Simulation summary

Within r2SCAN meta-GGA, BaIn in No. 51 is found to have an electric field gradient (EFG) Vzz at barium nuclei of -3.06 ×10²¹ V/m², a Ba-site field-gradient asymmetry parameter of 0.59, a Ba quadrupolar coupling magnitude of 17.4 MHz, a highest ν_NQR(Ba) of 9.21 MHz, an electric field gradient (EFG) Vzz at indium nuclei of 5.63 ×10²¹ V/m² and an In-site field-gradient asymmetry parameter of 0.89.
K3MoO4F in No. 62 was studied in r2SCAN meta-GGA, where its electric field gradient (EFG) Vzz at molybdenum nuclei equals 1.40 ×10²¹ V/m², its Mo-site field-gradient asymmetry parameter equals 0.10, its Mo quadrupolar coupling magnitude equals 0.744 MHz, its highest ν_NQR(Mo) equals 0.223 MHz, its electric field gradient (EFG) Vzz at fluorine nuclei equals -1.48 ×10²¹ V/m² and its F-site field-gradient asymmetry parameter equals 0.00.
Within r2SCAN+rVV10, KScSe4 in P4/nbm is found to have an electric field gradient (EFG) Vzz at potassium nuclei of -1.12 ×10²¹ V/m², a K-site field-gradient asymmetry parameter of 0.00, a K quadrupolar coupling magnitude of 1.63 MHz, a highest ν_NQR(K) of 0.814 MHz, an electric field gradient (EFG) Vzz at scandium nuclei of 1.20 ×10²¹ V/m² and a Sc-site field-gradient asymmetry parameter of 0.00.
Within r2SCAN meta-GGA, copper(I) gallium oxide (CuGaO2) in No. 122 is found to have an electric field gradient (EFG) Vzz at copper nuclei of 1.52 ×10²¹ V/m², a Cu-site field-gradient asymmetry parameter of 0.00, a Cu quadrupolar coupling magnitude of 8.07 MHz, a highest ν_NQR(Cu) of 4.03 MHz, an electric field gradient (EFG) Vzz at gallium nuclei of -1.33 ×10²¹ V/m² and a Ga-site field-gradient asymmetry parameter of 0.00.